Calculated properties

At the GGA-PBEsol level, a neutral H interstitial defect (H_i) in Mg [Fm-3m] (relative to the pure elements, supercell of 36 atoms) shows a formation energy of 0.0 eV.

According to r2SCAN+rVV10, the (100) surface of WMo3N2 [Imm2] (6.3 Å film) has a work function of 4.0 eV.

According to GGA-PBEsol, Hf6C5 [C2/m] has a density of states within about 0.4 eV of the Fermi level of 0.231 states/eV per atom.

According to r²SCAN, NaInS2 [R-3m] has a theoretical widest gap near the Fermi level of 2.351 eV and a theoretical gap between filled and empty levels of 2.351 eV. Experimentally, NaInS2 (R-3m) has a band gap of 2.3 eV.